Simulation summary

Q: What does r2SCAN give for Al2Co2Cu3 (11-20) in R3m (6.5-Å-thick slab) (remark: doubtful)?
A: The spin polarisation near the Fermi level is -29.59 %.

Task: estimate the BEEF-vdW result for Fe2MnNi3 (010) in Amm2 (5.2-Å-thick slab) (remark: doubtful).
Answer: spin polarisation near the Fermi level -55.19 %

Q: What does PBEsol give for EuSn2Zn2 (100) in P4/nmm (6.8-Å-thick slab)?
A: The spin polarisation near the Fermi level is 69.84 % and the largest atomic spin magnetic moment is 6.893 Bohr magnetons.

Task: estimate the r2SCAN result for an Al substitutional on Si (site 2 of 2) in CaMn4Si4Zr in P4/mmm (1 out of 16) (remark: doubtful: the average over energy may be far from the value at the Fermi level itself, and can even change the other way).
Answer: spin polarisation near the Fermi level -32.36 %

Task: estimate the SOGGA result for a neutral Li interstitial in GdH3 in P-3c1 (24-atom cell) (remark: doubtful).
Answer: spin polarisation near the Fermi level -67.25 %

Task: estimate the r2SCAN result for a Ge substitutional on Ga (14-fold site) in Co4Ga3Mn in R-3m (1 out of 12) (remark: doubtful: the average over energy may be far from the value at the Fermi level itself, and can even change the other way).
Answer: spin polarisation near the Fermi level 15.14 %

Task: estimate the r2SCAN+rVV10 result for a neutral Co-on-Hf antisite in HfZrCoSi2 in C2/m (30-atom cell).
Answer: spin polarisation near the Fermi level -5.07 %, total spin magnetic moment of the cell 6.379 Bohr magnetons and largest atomic spin magnetic moment 1.829 Bohr magnetons

Task: estimate the r2SCAN result for AuCu3-type Sn3U (111) (7.9-Å-thick slab) (remark: not the ground state).
Answer: spin polarisation near the Fermi level -5.36 % and largest atomic spin magnetic moment 2.487 Bohr magnetons

Q: What does r2SCAN give for Cu2GdSi2 (100) in I4/mmm (5.9-Å-thick slab)?
A: The spin polarisation near the Fermi level is 24.18 % and the largest atomic spin magnetic moment is 6.939 Bohr magnetons.

Task: estimate the PBEsol result for the (10-10) surface of Er in P63/mmc (6.1 Å film).
Answer: spin polarisation near the Fermi level -76.92 % and largest atomic spin magnetic moment 2.512 Bohr magnetons

Q: What does r2SCAN give for a Cr substitutional on Au in δ-AuSn in P63/mmc (1 out of 16)?
A: The spin polarisation near the Fermi level is -4.45 % and the largest atomic spin magnetic moment is 3.780 Bohr magnetons.

Task: estimate the mBEEF result for Ca substituting for V in spinel MgV2O4 in Fd-3m (25% Ca) (remark: not the ground state).
Answer: spin polarisation near the Fermi level 100 %, total spin magnetic moment of the cell 5 Bohr magnetons and largest atomic spin magnetic moment 1.649 Bohr magnetons